DFT results

When a carbon-for-nitrogen substitution (CN) (next to 4 Ga) in Ga2AlN3 (space group P3m1, #156) (+4.5% (0001) biaxial strain ({111} of the parent cubic lattice), 1 out of 12 replaced) is calculated with PBE0 (remark: doubtful), the net μ_spin per cell is 0.250 μ_B and the largest local spin magnetic moment μ_spin is 0.084 μ_B. When CaTi2O5 (space group Pmmn, #59) is calculated with GGA-PBE, the formation energy from the elements is -3.12 eV atom⁻¹. We ran PBE0@PBE on a (110) slab of indium mononitride (~11 Å thick, outermost In replaced by Ga) and found that its calculated band gap Eg is 1.46 eV. When the Cd2ZnS2Se(010) surface (space group Imm2, #44) (film 12.1 angstroms in thickness) is calculated with PBEsol+D3(BJ) (remark: doubtful: it includes the strain energy of another functional's geometry), the specific surface energy is 0.75 J/m^2. When InMo7 (space group Im-3m) is calculated with GGA-PBE, the maximum phonon frequency at Γ (simulation cell) is 282.1 cm⁻¹ and the enthalpy of mixing ΔH_mix with respect to pure Im-3m molybdenum and Im-3m indium is 237.9 meV atom⁻¹. We ran GGA-PBE on a neutral zirconium vacancy defect (VZr) (site 1 of 2) in ordered Hf0.2Zr0.8N (space group C2/m, #12) (30-atom host supercell) and found that its average outward relaxation of the first-neighbor shell around the defect is 0.090 angstrom and its max. displacement of host atoms is 0.120 angstrom. When the VCoAg(100) surface (space group Imm2, #44) (film 7.4 angstroms in thickness) is calculated with GGA-PBE (remark: doubtful), the calculated band gap Eg is 0.00 eV. When BaPbGe2 (space group C2/m, #12) is calculated with PET-OMAD-S (machine-learned potential), the volume per atom is 27.4 Å³ per atom. When neutral cobalt on the boron site (CoB) (site 2 of 2) in FeCoB2 (space group Pmn2_1, #31) (32-atom supercell, referenced to the pure elements) is calculated with GGA-PBE, the E_f is 3.25 eV. When neutral arsenic on the indium site (AsIn) (next to 4 P) in In3P2As (space group I-4m2, #119) (30-atom host supercell) is calculated with GGA-PBEsol, the average outward relaxation of the first-neighbor shell around the defect is -0.032 angstrom and the max. displacement of host atoms is 0.032 angstrom. We ran LDA on the nickel monosilicide(010) surface (space group Pmmn, #59) (film 16.4 angstroms in thickness) and found that its work function Φ is 5.10 eV. In experiments on NiSi (Pnma), the work function is 4.82 eV. We ran GGA-PBE on a neutral Al vacancy in fluorite-type Al2Cu (space group Fm-3m) (48-atom cell, Cu-rich) and found that its E_f is 1.77 eV.